[PBEsol ΔSCF on r2SCAN+rVV10 geometries] bare α-Al2O3(0001), surface Al atom (bonded to 3 O, and to C of the adsorbate; 0.2 Å above the adsorbate-free surface's top heavy atom) beside intact adsorbed GaEt3, coverage 0.73 per nm² (remark: its lab check passed, but had no case like this; at best metastable, as a reacted form is lower): Al 2p3/2 core-level shift with respect to the substrate line = 0.38 eV